According to r2SCAN+rVV10, Bi2TaO5 (space group #14) has an energy of formation of -2.10 eV per atom.

At the DFT-HSE06 level, CsTaS4 (space group Cm) shows an energy of formation of -1.05 eV per atom.